Calculated properties

Al8Cu3Ni (space group C2)
functional: PBE
Ni-site bond length averaged over the 10 nearest neighbours: 2.518 Å

GeIrNi3Si3 (space group Pm)
functional: PBEsol
Ni-site bond length averaged over the 10 nearest neighbours: 2.527 Å